We ran r²SCAN on La2Pd6BAs (space group R-3m, #166) and found that its reflectance (λ = 450 nm) is 41 %, its reflectance (λ = 550 nm) is 50 %, its reflectance (λ = 633 nm) is 51 % and its reflectance (λ = 650 nm) is 50 %.